Formula & Space group & Theory & K_0 [GPa] \\
\hline
monoclinic Ba₅Co₄MnO₁₄ & P2₁, #4 & r2SCAN+U & 108 \\
pyrochlore Ca₂Ir₂O₇ & - & r2SCAN+rVV10 & 179 \\